Computed values

2H-MoTe₂ (P63/mmc) containing 1.6×10²¹ cm⁻³ substitutional I_Te defects (6.25% of Te sites) (bulk layered crystal, periodic neutral dopants, undoped r2SCAN+rVV10 lattice, site symmetry 3m) was studied in r2SCAN+rVV10 (remark: not checked against measurements; another form is close in energy, and other methods may prefer it), where its average bond length around I equals 2.744 Å, its displacement of the I atom from its ideal lattice site equals 0.21 Å, its average first-nearest-neighbor (1NN) distance at the host site prior to substitution equals 2.722 Å, its mean linear strain ε_lin if the fixed-cell constraint were released equals 0.090 %, its strain along the c axis if the cell were allowed to relax equals 0.436 % and its eigenstrain perpendicular to the c axis equals -0.083 %.